Relaxed structures from a DFT study of the Ga vacancy at the Ga core of the Frank partial of vacancy type in GaAs (F-43m)

They can include metastable forms and reference structures, such as a clean host or a free molecule. Learned potentials proposed many of the starting structures, and made any amorphous part.

The defect in the dipole's cell (As308Ga307, charge +1), relaxed in r2SCAN:
615
Lattice="21.3215 -21.2769 -1.8854 20.0624 21.2769 1.9412 0 0 16.0337" pbc="T T T"
Ga 26.291 -11.024 0.026
As 26.294 -8.555 0.032
Ga 28.533 -7.545 0.004
As 33.063 -7.431 0.032
Ga 7.864 -6.652 0.044
Ga 35.279 -6.25 0.05
As 28.451 -5.091 0.022
Ga 24.012 -4.519 0.044
As 7.913 -4.181 0.032
Ga 30.642 -4.072 0.029
As 35.292 -3.729 0.048
Ga 10.275 -3.627 -0.03
Ga 3.357 -2.964 0.029
As 24.191 -2.092 0.043
Ga 26.512 -1.22 0.029
As 3.504 -0.479 0.042
As 37.734 -0.36 0.047
As 19.114 -18.349 0.091
Ga 21.499 -17.585 0.093
As 21.588 -15.121 0.073
Ga 23.944 -14.337 0.059
Ga 16.945 -14.116 0.077
As 23.973 -11.87 0.05
As 16.999 -11.648 0.072
Ga 19.346 -10.957 0.066
Ga 12.43 -10.42 0.079
As 19.377 -8.506 0.066
As 12.441 -7.962 0.091
Ga 21.7 -7.755 0.054
Ga 14.811 -7.401 0.062
As 21.713 -5.308 0.057
As 14.842 -4.968 0.065
Ga 17.189 -4.334 0.071
Ga 37.654 -2.852 0.053
As 17.242 -1.915 0.094
Ga 19.561 -1.18 0.072
Ga 12.7 -0.6 0.097
Ga 14.956 2.118 0.219
As 12.601 1.733 0.869
Ga 9.47 7.578 1.785
Ga 31.803 0.961 1.861
As 7.361 6.187 1.937
As 14.093 7.663 1.924
As 9.531 10.042 1.874
As 16.31 11.026 1.949
Ga 11.681 11.35 1.912
Ga 27.459 -14.287 2.032
As 27.471 -11.779 2.038
Ga 29.677 -10.604 2.006
As 29.745 -8.127 2.025
Ga 25.138 -7.77 2.044
Ga 31.873 -6.758 2.037
As 25.129 -5.324 2.05
As 4.507 -3.846 2.031
Ga 6.894 -3.175 2.034
Ga 34.098 -2.864 2.035
Ga 23.017 -1.263 2.034
As 7.176 -0.659 2.024
As 34.07 -0.281 2.033
Ga 4.818 0.311 2.021
As 23.004 1.166 2.042
Ga 25.327 1.916 2.025
As 4.972 2.815 2.009
As 32.159 3.446 2.004
Ga 7.377 3.605 2.017
Ga 34.538 4.006 2.019
As 25.322 4.332 2.019
As 18.54 4.518 2.045
Ga 27.683 4.871 1.997
Ga 20.832 5.293 2.026
As 34.651 6.498 2.013
As 27.732 7.318 1.998
As 20.849 7.733 1.992
Ga 30.107 7.844 2.007
Ga 23.166 8.466 1.994
Ga 16.341 8.585 1.963
As 30.121 10.305 2
As 23.19 10.91 1.98
Ga 25.531 11.585 1.987
Ga 18.617 11.862 1.963
As 25.563 14.036 1.976
As 18.64 14.317 1.953
Ga 20.981 15.097 1.964
As 21.049 17.557 1.957
As 22.686 -18.413 2.102
Ga 17.94 -17.502 2.092
As 25.12 -15.149 2.066
As 18.064 -15.023 2.081
Ga 20.423 -14.288 2.077
As 20.477 -11.824 2.069
As 13.542 -11.355 2.072
Ga 22.811 -11.053 2.056
Ga 15.896 -10.732 2.075
As 22.833 -8.596 2.056
As 15.917 -8.279 2.076
As 8.956 -7.58 2.056
Ga 18.266 -7.632 2.07
Ga 11.307 -6.974 2.066
As 18.289 -5.195 2.075
As 11.322 -4.489 2.071
Ga 20.606 -4.459 2.061
Ga 27.366 -4.359 2.094
As 31.891 -4.193 2.072
Ga 13.731 -4.121 2.07
As 20.698 -2.024 2.059
As 27.643 -1.958 2.124
As 13.702 -1.726 2.078
Ga 16.079 -1.078 2.083
Ga 38.966 0.447 2.051
As 16.257 1.314 2.095
Ga 18.528 2.088 2.062
Ga 13.994 5.268 2.128
As 11.569 4.75 2.538
As 12.745 1.497 3.387
As 10.849 6.892 3.661
Ga 29.519 -1.659 3.828
Ga 12.896 8.289 3.906
As 12.89 10.725 3.921
As 15.15 14.252 3.941
As 17.511 17.593 3.948
As 19.982 20.87 3.948
Ga 26.271 -11.041 4.046
As 26.276 -8.581 4.049
As 12.443 -7.952 4.046
Ga 28.504 -7.578 4.036
As 33.067 -7.436 4.037
As 35.283 -3.727 4.042
Ga 3.358 -2.969 4.028
Ga 26.309 -1.273 4.047
As 3.51 -0.484 4
Ga 1.172 0.39 3.995
As 30.557 0.502 3.977
Ga 35.369 0.506 4.022
Ga 21.871 2.004 4.046
Ga 15.041 2.113 4.029
As 8.556 2.611 4.045
As 35.623 3.036 4.029
Ga 3.752 3.648 3.995
As 28.737 4.084 4.046
As 21.923 4.44 4.035
Ga 31.129 4.441 4.022
Ga 24.236 5.171 4.033
Ga 17.435 5.344 4.047
As 31.209 6.908 4.014
Ga 33.573 7.457 4.018
As 24.277 7.604 3.998
As 17.441 7.777 3.987
Ga 26.622 8.244 3.98
Ga 19.74 8.58 3.997
As 26.644 10.685 3.984
As 19.751 11.028 3.974
Ga 29.017 11.235 4
Ga 15.135 11.776 3.951
Ga 22.079 11.787 3.981
As 22.122 14.243 3.971
Ga 24.475 14.956 3.982
Ga 17.472 15.127 3.955
Ga 19.879 18.393 3.957
As 19.112 -18.352 4.1
Ga 21.497 -17.592 4.106
As 21.582 -15.128 4.085
Ga 23.936 -14.348 4.074
Ga 16.942 -14.124 4.082
As 23.959 -11.882 4.064
As 16.996 -11.657 4.076
Ga 19.343 -10.964 4.074
Ga 12.436 -10.409 4.06
As 19.371 -8.514 4.072
Ga 21.693 -7.767 4.063
Ga 14.81 -7.382 4.086
Ga 7.857 -6.648 4.059
Ga 35.28 -6.248 4.05
As 21.694 -5.325 4.066
As 28.497 -5.185 4.059
As 14.832 -4.944 4.096
Ga 23.992 -4.548 4.058
Ga 17.185 -4.331 4.079
As 7.899 -4.174 4.064
Ga 30.523 -3.826 4.083
Ga 37.647 -2.851 4.061
As 24.045 -2.119 4.085
As 17.243 -1.912 4.067
Ga 19.562 -1.173 4.052
Ga 12.703 -0.79 4.135
As 37.722 -0.358 4.051
Ga 8.248 0.107 4.148
As 26.389 1.117 4.06
As 19.565 1.257 4.092
As 15.171 4.508 4.088
Ga 10.265 -3.651 4.178
Ga 11.029 3.093 4.252
As 10.35 -1.232 4.815
Ga 28.62 1.781 4.787
Ga 9.554 7.337 5.782
As 9.593 9.895 5.825
As 7.348 6.15 5.899
As 13.994 7.532 5.939
Ga 11.678 11.332 5.918
Ga 27.493 -14.313 6.046
As 27.487 -11.805 6.036
Ga 29.713 -10.665 5.957
As 29.771 -8.187 6.007
Ga 31.88 -6.768 6.042
As 4.471 -3.863 6.041
As 34.137 -0.339 6.039
Ga 4.67 0.333 6.03
Ga 31.925 0.838 6.005
Ga 25.227 1.897 6.044
As 4.955 2.817 5.998
As 32.154 3.384 6.022
Ga 7.377 3.598 6.016
Ga 34.526 3.998 6.031
As 25.343 4.329 6.031
Ga 27.68 5.032 6.026
Ga 20.816 5.283 6.04
As 34.647 6.49 6.025
As 27.715 7.434 6.012
As 20.861 7.726 5.998
Ga 30.113 7.858 6.012
Ga 16.254 8.517 5.98
Ga 23.175 8.467 6
As 30.13 10.316 6.006
As 23.191 10.909 5.987
As 16.284 10.979 5.961
Ga 25.537 11.566 5.994
Ga 18.595 11.838 5.974
As 25.563 14.022 5.989
As 18.63 14.3 5.962
Ga 20.973 15.088 5.971
As 21.048 17.55 5.961
As 22.696 -18.413 6.113
Ga 17.938 -17.503 6.1
As 25.138 -15.153 6.075
As 18.059 -15.023 6.09
Ga 20.418 -14.289 6.086
As 20.473 -11.825 6.079
As 13.531 -11.335 6.078
Ga 22.807 -11.053 6.068
Ga 15.895 -10.747 6.08
As 22.831 -8.595 6.066
As 15.915 -8.3 6.079
Ga 25.138 -7.766 6.054
As 8.971 -7.588 6.061
Ga 18.261 -7.641 6.078
Ga 11.356 -7.104 6.077
As 25.137 -5.318 6.058
As 18.277 -5.206 6.082
As 11.406 -4.675 6.085
Ga 20.592 -4.469 6.07
Ga 27.39 -4.367 6.058
As 31.888 -4.247 6.05
Ga 13.741 -4.018 6.102
Ga 6.835 -3.175 6.064
Ga 34.085 -2.935 6.052
As 20.627 -2.035 6.08
As 27.726 -1.949 6.054
As 13.851 -1.572 6.141
Ga 22.933 -1.265 6.073
Ga 16.199 -1.036 6.086
As 6.927 -0.643 6.084
Ga 38.97 0.444 6.056
As 22.94 1.162 6.058
As 16.055 1.367 6.136
Ga 18.391 2.103 6.081
As 18.512 4.53 6.07
Ga 13.899 5.082 6.075
As 12.11 3.438 6.385
As 10.382 -1.196 7.345
Ga 28.62 1.793 7.264
As 10.703 6.873 7.839
Ga 12.826 8.214 7.933
As 12.868 10.681 7.929
As 15.141 14.247 7.946
Ga 26.283 -11.045 8.045
As 26.283 -8.588 8.05
Ga 28.528 -7.614 8.023
As 33.068 -7.443 8.048
As 28.498 -5.21 8.039
As 7.913 -4.182 8.048
Ga 10.276 -3.626 7.986
Ga 3.357 -2.965 8.046
Ga 29.479 -1.701 8.046
Ga 26.354 -1.256 8.036
Ga 8.335 0.203 7.964
Ga 1.169 0.39 8.033
As 30.547 0.463 8.025
As 26.402 1.133 8.037
As 8.589 2.821 8.044
As 35.621 3.031 8.036
Ga 3.771 3.646 8.004
As 28.74 4.093 8.015
As 21.924 4.445 8.043
Ga 31.133 4.445 8.016
Ga 24.234 5.179 8.017
As 31.209 6.912 8.017
Ga 33.572 7.471 8.024
As 24.273 7.61 8.013
As 17.449 7.776 7.983
Ga 26.618 8.25 8.035
Ga 19.746 8.576 7.992
As 26.641 10.686 8.012
As 19.751 11.023 7.98
Ga 29.014 11.23 8.01
Ga 15.112 11.763 7.954
Ga 22.077 11.781 7.989
As 22.113 14.236 7.979
Ga 24.462 14.943 7.987
Ga 17.466 15.124 7.961
As 17.51 17.594 7.953
Ga 19.884 18.396 7.963
As 20.004 20.873 7.955
As 19.111 -18.352 8.106
Ga 21.496 -17.589 8.109
As 21.583 -15.126 8.089
Ga 23.939 -14.346 8.076
Ga 16.944 -14.12 8.094
As 23.966 -11.883 8.067
As 16.995 -11.653 8.089
Ga 19.342 -10.964 8.083
Ga 12.43 -10.423 8.095
As 19.369 -8.513 8.082
As 12.439 -7.965 8.107
Ga 21.692 -7.766 8.071
Ga 14.809 -7.404 8.078
Ga 7.864 -6.652 8.06
Ga 35.278 -6.256 8.066
As 21.694 -5.322 8.073
As 14.836 -4.971 8.081
Ga 23.993 -4.547 8.059
Ga 17.183 -4.337 8.088
Ga 30.543 -3.872 8.05
As 35.287 -3.735 8.063
Ga 37.647 -2.855 8.069
As 24.076 -2.116 8.06
As 17.22 -1.918 8.11
Ga 19.529 -1.177 8.089
Ga 12.701 -0.6 8.114
As 3.504 -0.479 8.058
As 37.721 -0.362 8.061
Ga 35.369 0.501 8.055
As 19.564 1.254 8.058
Ga 21.865 2.011 8.061
As 15.113 4.523 8.12
Ga 17.393 5.346 8.081
Ga 14.957 2.117 8.237
Ga 10.728 4.363 8.158
As 12.602 1.732 8.888
Ga 9.47 7.571 9.802
As 14.089 7.667 9.94
As 9.532 10.03 9.891
Ga 11.68 11.342 9.928
Ga 29.684 -10.622 10.029
As 29.758 -8.16 10.043
Ga 27.393 -4.37 10.029
As 31.889 -4.255 10.047
As 4.508 -3.846 10.048
As 27.714 -1.945 10.044
As 7.177 -0.659 10.04
Ga 4.818 0.311 10.037
Ga 31.875 0.95 10.047
As 4.972 2.813 10.026
As 32.157 3.443 10.039
Ga 7.377 3.604 10.032
Ga 34.54 4.006 10.039
As 25.308 4.346 10.04
Ga 27.664 4.888 10.049
Ga 20.832 5.295 10.048
As 7.36 6.183 9.954
As 34.649 6.497 10.029
As 27.73 7.331 10.025
As 20.849 7.734 10.012
Ga 30.111 7.836 10.025
Ga 23.166 8.468 10.015
Ga 16.339 8.585 9.979
As 30.122 10.3 10.016
As 23.189 10.912 9.999
As 16.306 11.027 9.965
Ga 25.532 11.582 10.009
Ga 18.615 11.861 9.98
As 25.564 14.033 9.996
As 18.638 14.316 9.97
Ga 20.979 15.096 9.981
As 21.049 17.556 9.973
As 22.685 -18.414 10.118
Ga 17.942 -17.503 10.109
As 25.12 -15.153 10.083
As 18.064 -15.024 10.098
Ga 20.424 -14.289 10.095
Ga 27.459 -14.292 10.05
As 20.476 -11.825 10.086
As 27.472 -11.789 10.056
As 13.54 -11.357 10.089
Ga 22.811 -11.054 10.073
Ga 15.896 -10.735 10.093
As 22.833 -8.597 10.072
As 15.913 -8.282 10.094
Ga 25.141 -7.77 10.054
As 8.956 -7.581 10.072
Ga 18.263 -7.636 10.087
Ga 11.307 -6.976 10.082
Ga 31.882 -6.773 10.053
As 25.139 -5.32 10.059
As 18.281 -5.199 10.092
As 11.321 -4.49 10.089
Ga 20.596 -4.463 10.078
Ga 13.73 -4.123 10.088
Ga 6.895 -3.175 10.051
Ga 34.071 -2.921 10.059
As 20.656 -2.026 10.075
As 13.698 -1.726 10.098
Ga 22.957 -1.253 10.052
Ga 16.076 -1.079 10.108
As 34.086 -0.312 10.053
Ga 38.962 0.445 10.064
As 22.993 1.174 10.062
As 16.256 1.314 10.115
Ga 25.314 1.935 10.056
Ga 18.526 2.088 10.086
As 18.54 4.518 10.065
Ga 13.994 5.271 10.143
As 11.57 4.75 10.553
As 12.745 1.497 11.407
As 10.848 6.89 11.681
Ga 12.893 8.29 11.925
As 12.886 10.726 11.943
Ga 28.502 -7.581 12.03
As 28.491 -5.189 12.032
Ga 30.526 -3.843 12.014
Ga 3.357 -2.968 12.044
As 24.048 -2.116 12.045
As 3.509 -0.483 12.016
Ga 1.171 0.389 12.01
Ga 15.04 2.115 12.048
As 35.625 3.037 12.048
Ga 3.752 3.646 12.011
As 31.209 6.906 12.034
Ga 33.575 7.454 12.038
As 24.277 7.606 12.02
As 17.44 7.778 12.004
Ga 26.626 8.236 12.017
Ga 19.739 8.581 12.015
As 26.646 10.679 12.008
As 19.75 11.028 11.991
Ga 29.018 11.233 12.016
Ga 15.132 11.776 11.969
Ga 22.078 11.787 12
As 22.121 14.244 11.988
As 15.147 14.252 11.96
Ga 24.475 14.957 11.999
Ga 17.469 15.125 11.972
As 17.509 17.593 11.962
Ga 19.877 18.393 11.972
As 19.979 20.869 11.962
As 19.114 -18.351 12.118
Ga 21.498 -17.592 12.122
As 21.583 -15.128 12.102
Ga 23.937 -14.348 12.091
Ga 16.945 -14.123 12.101
As 23.959 -11.883 12.08
As 16.997 -11.656 12.094
Ga 19.344 -10.964 12.091
Ga 26.27 -11.042 12.059
Ga 12.436 -10.412 12.079
As 26.274 -8.583 12.061
As 19.371 -8.514 12.089
As 12.442 -7.953 12.064
Ga 21.694 -7.766 12.076
Ga 14.81 -7.384 12.104
As 33.069 -7.442 12.061
Ga 7.857 -6.648 12.076
Ga 35.281 -6.251 12.076
As 21.695 -5.323 12.079
As 14.832 -4.944 12.115
Ga 23.993 -4.545 12.06
Ga 17.185 -4.333 12.1
As 7.899 -4.174 12.081
As 35.285 -3.73 12.066
Ga 37.648 -2.852 12.076
As 17.243 -1.912 12.093
Ga 26.312 -1.268 12.071
Ga 19.563 -1.174 12.085
As 37.726 -0.359 12.066
As 30.592 0.476 12.084
Ga 35.378 0.508 12.052
As 26.421 1.124 12.056
As 19.569 1.257 12.115
Ga 21.876 2.004 12.075
As 8.556 2.611 12.062
As 28.746 4.061 12.07
As 21.922 4.441 12.058
Ga 31.135 4.436 12.067
As 15.169 4.51 12.105
Ga 24.235 5.174 12.063
Ga 17.435 5.345 12.065
Ga 10.266 -3.651 12.195
Ga 29.518 -1.669 12.207
Ga 12.703 -0.789 12.157
Ga 8.248 0.107 12.165
Ga 11.027 3.093 12.267
As 10.351 -1.232 12.834
Ga 28.648 1.764 12.866
Ga 9.555 7.337 13.807
As 7.349 6.149 13.918
As 9.593 9.893 13.854
Ga 11.679 11.328 13.947
Ga 29.707 -10.649 13.979
As 29.758 -8.157 14.023
Ga 27.363 -4.347 13.992
As 31.895 -4.197 14.025
As 27.673 -1.948 13.97
Ga 4.669 0.333 14.047
As 4.955 2.817 14.016
Ga 7.377 3.598 14.035
As 25.354 4.319 14.048
As 34.65 6.49 14.045
As 27.722 7.396 14.041
As 13.993 7.533 13.957
As 20.86 7.726 14.016
Ga 30.112 7.858 14.03
Ga 16.252 8.517 13.998
Ga 23.175 8.467 14.021
As 30.127 10.317 14.023
As 23.191 10.909 14.006
As 16.283 10.98 13.978
Ga 25.537 11.567 14.013
Ga 18.594 11.839 13.991
As 25.562 14.023 14.006
As 18.629 14.301 13.979
Ga 20.972 15.089 13.988
As 21.048 17.551 13.977
As 22.697 -18.412 14.131
Ga 17.941 -17.501 14.119
As 25.139 -15.15 14.092
As 18.062 -15.021 14.108
Ga 20.42 -14.287 14.104
Ga 27.493 -14.309 14.064
As 20.475 -11.823 14.096
As 27.487 -11.797 14.053
As 13.533 -11.333 14.097
Ga 22.808 -11.05 14.084
Ga 15.897 -10.744 14.098
As 22.831 -8.592 14.082
As 15.918 -8.297 14.097
Ga 25.135 -7.764 14.063
As 8.97 -7.587 14.078
Ga 18.265 -7.637 14.095
Ga 11.356 -7.105 14.096
Ga 31.874 -6.762 14.055
As 25.128 -5.317 14.068
As 18.286 -5.202 14.099
As 11.407 -4.675 14.103
Ga 20.602 -4.465 14.088
Ga 13.742 -4.017 14.121
As 4.471 -3.86 14.058
Ga 6.835 -3.175 14.081
Ga 34.117 -2.889 14.075
As 20.672 -2.032 14.097
Ga 22.997 -1.273 14.092
Ga 16.203 -1.036 14.11
As 6.926 -0.643 14.101
As 34.152 -0.315 14.062
Ga 38.974 0.445 14.073
As 22.968 1.155 14.074
Ga 25.262 1.884 14.057
Ga 18.393 2.103 14.1
As 32.162 3.383 14.059
Ga 34.527 3.998 14.054
As 18.511 4.53 14.089
Ga 27.706 4.979 14.073
Ga 13.897 5.083 14.092
Ga 20.816 5.283 14.061
As 13.853 -1.572 14.162
Ga 31.907 0.828 14.171
As 16.057 1.368 14.154
As 12.107 3.441 14.402
As 10.381 -1.196 15.363
Ga 28.785 1.617 15.354
As 10.705 6.871 15.861
As 30.555 0.021 16.034
Ga 8.334 0.202 15.981
As 26.461 1.156 16.045
Ga 3.772 3.648 16.021
As 28.777 3.989 16.037
Ga 31.144 4.466 16.034
Ga 24.241 5.167 16.035
As 31.207 6.926 16.034
Ga 33.573 7.473 16.042
As 24.276 7.602 16.03
As 17.449 7.777 15.999
Ga 12.828 8.211 15.954
Ga 26.622 8.243 16.048
Ga 19.746 8.577 16.009
As 12.872 10.677 15.953
As 26.641 10.682 16.027
As 19.751 11.024 15.997
Ga 29.012 11.231 16.027
Ga 15.114 11.761 15.974
Ga 22.077 11.783 16.006
As 15.143 14.246 15.968
As 22.113 14.237 15.996
Ga 24.462 14.946 16.004
Ga 17.468 15.125 15.979
As 17.512 17.594 15.969
Ga 19.885 18.396 15.98
As 20.007 20.873 15.971
Ga 1.169 0.392 16.051
Ga 35.385 0.499 16.079
As 19.574 1.251 16.072
Ga 21.879 2.002 16.073
As 8.588 2.82 16.062
As 35.629 3.031 16.055
As 21.93 4.438 16.059
As 15.112 4.523 16.136
Ga 17.391 5.347 16.098
Ga 10.727 4.362 16.178
